We ran HSE06 on Sr substituting for K in K2NaZnF6 in I4/m (1 in 6) and found that its substitution energy is -7.15 eV.

We ran PBEsol on the (100) surface of Mg2Rh3In in Cmmm (11.0 Å film) and found that its density of states within about 0.2 eV of the Fermi level is 0.532 states/eV per atom.

We ran HSE12s on the (1 0 0) face of zircon gadolinium vanadate (7.2 Å film) and found that its largest spin moment on one atom is 6.948 μB.

We ran HSE06 on the (11-20) surface of EuAuAs in P63/mmc (4.4 Å film) (remark: doubtful: it includes the strain energy of another functional's geometry) and found that its surface energy is 0.86 J/m2.

When the neutral cadmium self-interstitial (Cd_i) in cadmium sulfide in P6_3mc (32-atom cell) is calculated with r2SCAN, the largest shift of a host atom is 0.323 Å.

When a 2D form of In2Ga2Se3Te in Pm (3 layers) is calculated with PET-OMAD-S+D3(BJ) (machine-learned potential), the cleavage energy is 0.45 J/m2.

When the (1 0 0) face of BaMg2O3 in Immm (7.1 Å film) is calculated with HISS, the electron affinity is 1.39 eV.

We ran HSE06 on Se substituting for Cl in GdWO4Cl in C2/m (1 in 4) and found that its calculated gap between filled and empty levels is 1.710 eV, its net spin moment of the cell is 29 μB and its largest spin moment on one atom is 6.950 μB.

We ran HISS on Hf4Ti4C5 in R3m and found that its density of states within about 0.4 eV of the Fermi level is 0.307 states/eV per atom.

We ran PBEsol0 on Ca2AgAu3Ge2S4Se4 in P2 and found that its calculated band gap is 2.64 eV.

We ran r2SCAN+rVV10 on the (1 0 0) face of La2YNi2B2N3 in I4/mmm (3.6 Å film) and found that its surface energy is 1.69 J/m2.

When the (1 1 0) face of BaCa2Au2 in Cmc2_1 (8.3 Å film) is calculated with mBEEF, the calculated band gap is 0.00 eV.

When a neutral calcium vacancy (VCa) in Ca2PdH4 in I4/mmm (35-atom cell, from the pure elements) is calculated with r2SCAN, the formation energy is 5.92 eV.

We ran PBEsol on Ta substituting for W (site 2 of 3) in W3MoCrN5 in P3m1 (1 in 12) and found that its substitution energy is -2.15 eV.

We ran HSEsol on the (11-20) surface of YPt2Al in R-3m (6.5 Å film) and found that its calculated band gap is 0.00 eV.

We ran r2SCAN on a neutral Sc-on-Cu antisite in ScCu2Al3 in P6/mmm (36-atom cell) and found that its density of states within about 0.4 eV of the Fermi level is 0.378 states/eV per atom.